DFT results

formula; symmetry; method; result
FeK3O3; C2/m; HSE; "maximum absolute site-projected moment within Fe spheres 3.69 μB; maximum absolute site-projected moment within O spheres 0.22 μB"
Ca5ClCr3O12; P63; HSE; maximum absolute site-projected moment within Cr spheres 0.77 μB
Ca2O9V2; C2/c; HSE; maximum absolute site-projected moment within O spheres 0.56 μB
RbNaFe2Cl8; C2/m; HSE; "maximum absolute site-projected moment within Fe spheres 3.94 μB; maximum absolute site-projected moment within Cl spheres 0.15 μB"
CuMg14NiO16; P4/mmm; HSE; "maximum absolute site-projected moment within Ni spheres 1.69 μB; maximum absolute site-projected moment within Cu spheres 0.75 μB"
α-F6Li3V; -; HSE; maximum absolute site-projected moment within V spheres 1.53 μB
Ac3AgCo2O9; Cc; HSE; "maximum absolute site-projected moment within Co spheres 2.92 μB; maximum absolute site-projected moment within Ag spheres 0.68 μB; maximum absolute site-projected moment within O spheres 0.16 μB"
Ba3CoO4; C2/c; HSE; "maximum absolute site-projected moment within Co spheres 2.37 μB; maximum absolute site-projected moment within O spheres 0.15 μB"
SrCmVO4; Aem2; HSE; "magnitude of the largest Cm magnetic moment within an atomic sphere 6.35 μB; maximum absolute site-projected moment within V spheres 1.47 μB"
Br6GeMnRb2; Fm-3m; HSE; maximum absolute site-projected moment within Mn spheres 4.50 μB
C2O6V; I-42d; HSE; maximum absolute site-projected moment within V spheres 0.80 μB
AgF6Ra2; Cmce; HSE; "maximum absolute site-projected moment within Ag spheres 0.61 μB; maximum absolute site-projected moment within F spheres 0.10 μB"